Calculated properties

Q: What does r2SCAN meta-GGA give for Pt$_{3}$Ta in Pmmn (remark: metallic, and in good metals electrons carry most of the heat)?
A: The κ$_{el}$ at room temperature from the Wiedemann–Franz relation is 22 W/m-K, the B/G is 2.94, the longitudinal wave velocity is 4.50 km s⁻¹, the transverse wave speed c$_{T}$ is 2.18 km s⁻¹, the average sound velocity is 2.45 km s⁻¹, the Debye temp. is 292 K and the κ$_{L}$,min is 0.79 W/m-K.

Task: estimate the r2SCAN meta-GGA result for AuCuZr in P-6m2 (remark: metallic, and in good metals electrons carry most of the heat).
Answer: κ$_{el}$ at room temperature from the Wiedemann–Franz relation 23 W/m-K, B/G 3.05, longitudinal wave velocity 4.21 km s⁻¹, transverse wave speed c$_{T}$ 2.01 km s⁻¹, average sound velocity 2.26 km s⁻¹, Debye temp. 262 K and κ$_{L}$,min 0.70 W/m-K

Task: estimate the r2SCAN meta-GGA result for Rh$_{2}$Zr in P6$_{3}$/mmc (remark: metallic, and in good metals electrons carry most of the heat).
Answer: κ$_{el}$ at room temperature from the Wiedemann–Franz relation 26 W/m-K, B/G 3.49, longitudinal wave velocity 5.24 km s⁻¹, transverse wave speed c$_{T}$ 2.39 km s⁻¹, average sound velocity 2.69 km s⁻¹, Debye temp. 317 K and κ$_{L}$,min 0.88 W/m-K

Q: What does r2SCAN meta-GGA give for Rh$_{3}$VTi$_{4}$ in I4/mmm (remark: metallic, and in good metals electrons carry most of the heat)?
A: The κ$_{el}$ at room temperature from the Wiedemann–Franz relation is 24 W/m-K, the B/G is 2.76, the longitudinal wave velocity is 6.07 km s⁻¹, the transverse wave speed c$_{T}$ is 3.00 km s⁻¹, the average sound velocity is 3.37 km s⁻¹, the Debye temp. is 411 K and the κ$_{L}$,min is 1.1 W/m-K.

Q: What does r2SCAN meta-GGA give for SrRh2SiAs in I4mm (remark: metallic, and in good metals electrons carry most of the heat)?
A: The κ$_{el}$ at room temperature from the Wiedemann–Franz relation is 15 W/m-K, the B/G is 1.44, the longitudinal wave velocity is 4.65 km s⁻¹, the transverse wave speed c$_{T}$ is 2.79 km s⁻¹, the average sound velocity is 3.09 km s⁻¹, the Debye temp. is 348 K and the κ$_{L}$,min is 0.81 W/m-K.

Q: What does r2SCAN meta-GGA give for Ga$_{2}$RhRu in Fm-3m (remark: metallic, and in good metals electrons carry most of the heat)?
A: The κ$_{el}$ at room temperature from the Wiedemann–Franz relation is 170 W/m-K, the B/G is 2.07, the longitudinal wave velocity is 5.87 km s⁻¹, the transverse wave speed c$_{T}$ is 3.18 km s⁻¹, the average sound velocity is 3.55 km s⁻¹, the Debye temp. is 444 K and the κ$_{L}$,min is 1.2 W/m-K.

Task: estimate the r2SCAN meta-GGA result for HfMo2 in Fd-3m (remark: metallic, and in good metals electrons carry most of the heat).
Answer: κ$_{el}$ at room temperature from the Wiedemann–Franz relation 60 W/m-K, B/G 2.89, longitudinal wave velocity 5.12 km s⁻¹, transverse wave speed c$_{T}$ 2.49 km s⁻¹, average sound velocity 2.80 km s⁻¹, Debye temp. 319 K and κ$_{L}$,min 0.82 W/m-K

Task: estimate the r2SCAN meta-GGA result for Co3NiSi8 in Pm-3m (remark: metallic, and in good metals electrons carry most of the heat).
Answer: κ$_{el}$ at room temperature from the Wiedemann–Franz relation 86 W/m-K, B/G 2.26, longitudinal wave velocity 7.81 km s⁻¹, transverse wave speed c$_{T}$ 4.12 km s⁻¹, average sound velocity 4.61 km s⁻¹, Debye temp. 590 K and κ$_{L}$,min 1.7 W/m-K

Task: estimate the r2SCAN meta-GGA result for SnAlSc$_{6}$ in P4/mmm (remark: metallic, and in good metals electrons carry most of the heat).
Answer: κ$_{el}$ at room temperature from the Wiedemann–Franz relation 7.4 W/m-K, B/G 1.66, longitudinal wave velocity 5.64 km s⁻¹, transverse wave speed c$_{T}$ 3.26 km s⁻¹, average sound velocity 3.62 km s⁻¹, Debye temp. 382 K and κ$_{L}$,min 0.85 W/m-K

Task: estimate the r2SCAN meta-GGA result for ScPd$_{6}$O$_{8}$ in Fm-3m (remark: metallic, and in good metals electrons carry most of the heat).
Answer: κ$_{el}$ at room temperature from the Wiedemann–Franz relation 10 W/m-K, B/G 4.98, longitudinal wave velocity 5.71 km s⁻¹, transverse wave speed c$_{T}$ 2.27 km s⁻¹, average sound velocity 2.57 km s⁻¹, Debye temp. 317 K and κ$_{L}$,min 0.97 W/m-K

Q: What does r2SCAN meta-GGA give for Sn$_{4}$AgPd in P4/mmm (remark: metallic, and in good metals electrons carry most of the heat)?
A: The κ$_{el}$ at room temperature from the Wiedemann–Franz relation is 41 W/m-K, the B/G is 6.19, the longitudinal wave velocity is 3.35 km s⁻¹, the transverse wave speed c$_{T}$ is 1.22 km s⁻¹, the average sound velocity is 1.39 km s⁻¹, the Debye temp. is 143 K and the κ$_{L}$,min is 0.39 W/m-K.

Q: What does r2SCAN meta-GGA give for CaLaIrCu in Amm2 (remark: metallic, and in good metals electrons carry most of the heat)?
A: The κ$_{el}$ at room temperature from the Wiedemann–Franz relation is 28 W/m-K, the B/G is 2.26, the longitudinal wave velocity is 3.65 km s⁻¹, the transverse wave speed c$_{T}$ is 1.92 km s⁻¹, the average sound velocity is 2.15 km s⁻¹, the Debye temp. is 224 K and the κ$_{L}$,min is 0.51 W/m-K.